First-principles data

Q: What does DFT (r2SCAN) give for K2Np(BO3)2 [R-3m, No. 166]?
A: The minimum boron–oxygen bond distance d_min is 1.38 Å, the minimum neptunium–oxygen bond distance d_min is 2.24 Å and the minimum potassium–oxygen bond distance d_min is 2.88 Å.

Q: What does DFT (r2SCAN) give for CrCo6Al5 intermetallic [Cmmm, No. 65]?
A: The minimum cobalt–aluminum bond distance d_min is 2.44 Å and the minimum chromium–cobalt bond distance d_min is 2.46 Å.

Q: What does DFT (r2SCAN) give for CaAu2Sb [Pmmm]?
A: The first-neighbor distance r(Au–Au) is 2.69 Å, the minimum gold–antimony bond distance d_min is 2.80 Å and the minimum calcium–gold bond distance d_min is 3.22 Å.

Task: estimate the DFT (r2SCAN) result for ruthenium chromium germanide (Ru2CrGe) [P4/mmm, No. 123].
Answer: minimum ruthenium–chromium bond distance d_min 2.59 Å and minimum ruthenium–germanium bond distance d_min 2.59 Å

Task: estimate the DFT (r2SCAN) result for SrLaCuRuO6 [Pc, No. 7].
Answer: minimum copper–oxygen bond distance d_min 1.94 Å, minimum ruthenium–oxygen bond distance d_min 1.95 Å, minimum lanthanum–oxygen bond distance d_min 2.43 Å and minimum strontium–oxygen bond distance d_min 2.51 Å

Q: What does DFT (r2SCAN) give for NiPd6Cu [P4/mmm]?
A: The minimum nickel–palladium bond distance d_min is 2.70 Å, the first-neighbor distance r(Pd–Pd) is 2.70 Å and the minimum palladium–copper bond distance d_min is 2.72 Å.

Task: estimate the DFT (r2SCAN) result for Y5Zr3 intermetallic [Cmmm, No. 65].
Answer: minimum yttrium–zirconium bond distance d_min 3.27 Å, first-neighbor distance r(Zr–Zr) 3.27 Å and first-neighbor distance r(Y–Y) 3.40 Å

Q: What does r2SCAN+U give for Sr2FeSbO6 [P21/c]?
A: The minimum antimony–oxygen bond distance d_min is 1.98 Å, the minimum iron–oxygen bond distance d_min is 2.02 Å and the minimum strontium–oxygen bond distance d_min is 2.55 Å.

Task: estimate the DFT (r2SCAN) result for Pt2NiIn intermetallic [P4/mmm, No. 123].
Answer: minimum platinum–indium bond distance d_min 2.76 Å and minimum platinum–nickel bond distance d_min 2.76 Å

Task: estimate the r2SCAN+rVV10 result for Zn3PBr2Cl [Pm, No. 6].
Answer: minimum zinc–phosphorus bond distance d_min 2.26 Å, minimum zinc–chlorine bond distance d_min 2.29 Å and minimum zinc–bromine bond distance d_min 2.54 Å

Task: estimate the r2SCAN+rVV10 result for C32H36N2O4S2 [P-1].
Answer: minimum carbon–hydrogen bond distance d_min 1.08 Å, minimum carbon–oxygen bond distance d_min 1.21 Å, minimum carbon–nitrogen bond distance d_min 1.31 Å, first-neighbor distance r(C–C) 1.38 Å and minimum carbon–sulfur bond distance d_min 1.73 Å

Q: What does r2SCAN+rVV10 give for Ca7SeCl12 [R-3, No. 148]?
A: The minimum calcium–chlorine bond distance d_min is 2.70 Å and the minimum calcium–selenium bond distance d_min is 2.93 Å.

Task: estimate the DFT (r2SCAN) result for SrGa2O(BO3)2 [R32].
Answer: minimum boron–oxygen bond distance d_min 1.37 Å, minimum gallium–oxygen bond distance d_min 1.74 Å and minimum strontium–oxygen bond distance d_min 2.52 Å

Q: What does DFT (r2SCAN) give for SrCa2Zn4 [Immm]?
A: The first-neighbor distance r(Zn–Zn) is 2.59 Å, the minimum calcium–zinc bond distance d_min is 3.11 Å and the minimum strontium–zinc bond distance d_min is 3.34 Å.

Q: What does r2SCAN+rVV10 give for C2H16B9N [P21]?
A: The minimum carbon–hydrogen bond distance d_min is 1.09 Å, the minimum carbon–nitrogen bond distance d_min is 1.15 Å and the minimum hydrogen–boron bond distance d_min is 1.19 Å.

Q: What does DFT (r2SCAN) give for Sr2Cu3ZnSn4 [P-4m2]?
A: The minimum copper–tin bond distance d_min is 2.59 Å, the minimum zinc–tin bond distance d_min is 2.69 Å and the minimum strontium–tin bond distance d_min is 3.43 Å.

Task: estimate the DFT (r2SCAN) result for Mg5AgAu6 intermetallic [Immm, No. 71].
Answer: minimum magnesium–gold bond distance d_min 2.78 Å and minimum silver–gold bond distance d_min 2.88 Å

Task: estimate the DFT (r2SCAN) result for Pt3InGa2 intermetallic [P2_1/m, No. 11].
Answer: minimum platinum–gallium bond distance d_min 2.51 Å and minimum platinum–indium bond distance d_min 2.76 Å

Task: estimate the r2SCAN+rVV10 result for erbium osmium bromide (Er4OsBr4) [C2/c, No. 15].
Answer: minimum erbium–osmium bond distance d_min 2.84 Å and minimum erbium–bromine bond distance d_min 2.91 Å

Q: What does DFT (r2SCAN) give for CaIrAl2 intermetallic [Cmcm, No. 63]?
A: The minimum iridium–aluminum bond distance d_min is 2.52 Å and the minimum calcium–iridium bond distance d_min is 2.91 Å.

Q: What does DFT (r2SCAN) give for TlCdO(PO4) [C2/c, No. 15]?
A: The minimum phosphorus–oxygen bond distance d_min is 1.54 Å, the minimum thallium–oxygen bond distance d_min is 2.04 Å and the minimum cadmium–oxygen bond distance d_min is 2.11 Å.

Task: estimate the DFT (r2SCAN) result for HfTiCu intermetallic [I4mm, No. 107].
Answer: minimum titanium–copper bond distance d_min 2.65 Å and minimum hafnium–copper bond distance d_min 2.86 Å

Q: What does DFT (r2SCAN) give for copper gold silicide (Cu6AuSi) [Amm2, No. 38]?
A: The minimum copper–silicon bond distance d_min is 2.45 Å, the first-neighbor distance r(Cu–Cu) is 2.51 Å and the minimum copper–gold bond distance d_min is 2.59 Å.

Task: estimate the DFT (r2SCAN) result for yttrium manganese nickel germanide (YMnNiGe2) [I-4m2, No. 119].
Answer: minimum manganese–germanium bond distance d_min 2.43 Å, minimum nickel–germanium bond distance d_min 2.43 Å and minimum yttrium–germanium bond distance d_min 3.11 Å

Q: What does r2SCAN+rVV10 give for lanthanum gold nitride (La3AuN) [Cmcm, No. 63]?
A: The minimum lanthanum–nitrogen bond distance d_min is 2.53 Å and the minimum lanthanum–gold bond distance d_min is 3.03 Å.

Q: What does DFT (r2SCAN) give for Ni2Pt3Ag intermetallic [P4/mmm, No. 123]?
A: The minimum nickel–platinum bond distance d_min is 2.58 Å and the first-neighbor distance r(Ag–Ag) is 2.75 Å.

Task: estimate the r2SCAN+rVV10 result for potassium barium neptunium selenide (K3Ba2NpSe6) [C2/m, No. 12].
Answer: minimum neptunium–selenium bond distance d_min 2.77 Å, minimum barium–selenium bond distance d_min 3.24 Å and minimum potassium–selenium bond distance d_min 3.24 Å

Q: What does DFT (r2SCAN) give for KIF2 [R-3m, No. 166]?
A: The minimum iodine–fluorine bond distance d_min is 2.11 Å and the minimum potassium–fluorine bond distance d_min is 2.72 Å.

Q: What does DFT (r2SCAN) give for lanthanum iridium platinum antimonide (La2IrPt3Sb4) [P-4m2, No. 115]?
A: The minimum platinum–antimony bond distance d_min is 2.61 Å, the minimum iridium–antimony bond distance d_min is 2.68 Å and the minimum lanthanum–iridium bond distance d_min is 3.40 Å.

Task: estimate the DFT (r2SCAN) result for Ag3Au12Al intermetallic [P4/mmm, No. 123].
Answer: minimum gold–aluminum bond distance d_min 2.84 Å, first-neighbor distance r(Au–Au) 2.84 Å and minimum silver–gold bond distance d_min 2.90 Å

Task: estimate the DFT (r2SCAN) result for rubidium potassium plutonium oxide (Rb2KPu2O7) [I4/mmm, No. 139].
Answer: minimum plutonium–oxygen bond distance d_min 1.93 Å, minimum rubidium–oxygen bond distance d_min 2.92 Å and minimum potassium–oxygen bond distance d_min 2.97 Å

Q: What does r2SCAN+rVV10 give for NH4H2PO2 [Cmme, No. 67]?
A: The minimum nitrogen–hydrogen bond distance d_min is 1.04 Å, the minimum hydrogen–phosphorus bond distance d_min is 1.41 Å and the minimum phosphorus–oxygen bond distance d_min is 1.51 Å.